First-principles data

diamond cubic Si [Fd-3m], Ge on Si's site next to Te on Si's site, net spin 0 μB at charge +2 and 1 μB at charge +1 by r2SCAN (remark: such values missed their lab check) => emission FWHM at 0 K for electron capture in charge state +2 0.06 eV, PL FWHM (0 K, hole capture, initial charge +1) 0.07 eV
wurtzite GaN [P63mc], Li on Ga's site next to Mg on Ga's site, net spin 1 μB at charge -2 and 0 μB at charge -3 by DD-r²SCAN (remark: the pair isn't bound at some charges; such values missed their lab check) => emission FWHM at 0 K for electron capture in charge state -2 0.48 eV, PL FWHM (0 K, hole capture, initial charge -3) 0.43 eV
sapphire (aluminum(III) oxide), Mo interstitial, N↑ − N↓ equivalent to 3 μB at q = +3 and 2 μB at q = +2 by HSE06 (remark: the same atoms are lower as another defect; such values missed their lab check) => emission FWHM at 0 K for electron capture in charge state +3 0.75 eV, PL FWHM (0 K, hole capture, initial charge +2) 0.73 eV
monoclinic hafnium(IV) oxide, N-Ti pair (N(i)–Ti(Hf)), total magnetic moment 0 μB for q = +1 and 1 μB for q = 0, metastable configuration at q = +1 by r2SCAN (remark: one charge is never the lowest (negative U); such values missed their lab check) => emission FWHM at 0 K for electron capture in charge state +1 0.56 eV
aluminium nitride, Sr dopant on an Al site, total magnetic moment 3 μB for q = +2 and 2 μB for q = +1, metastable configuration at q = +1 by DD-r²SCAN (remark: the spin is unsure; such values missed their lab check) => emission FWHM at 0 K for electron capture in charge state +2 0.47 eV
zincblende carborundum, Mg dopant on a Si site, N↑ − N↓ equivalent to 2 μB at q = 0 and 1 μB at q = -1 by DD-r²SCAN (remark: such values missed their lab check) => PL FWHM (0 K, hole capture, initial charge -1) 0.35 eV
HfZrO4 [Pc], Al on Zr's site next to interstitial H, net spin 1 μB at charge -1 and 0 μB at charge -2, in a metastable form at charge -1 by DD-r²SCAN (remark: one charge is never the lowest (negative U); the host also self-traps holes; such values missed their lab check) => PL FWHM (0 K, hole capture, initial charge -2) 0.52 eV
β-trisilicon tetranitride, C-B pair (C(Si)–B(Si)), total magnetic moment 2 μB for q = +1 and 1 μB for q = 0, metastable configuration at q = 0 by HISS (remark: such values missed their lab check) => emission FWHM at 0 K for electron capture in charge state +1 0.72 eV